MgZnH4Se2O10 (space group P-1)
functional: PBE
ΔH_mix relative to MgH2SeO5 (C2/c) and ZnH2SeO5 (C2/c): -0.409 meV/atom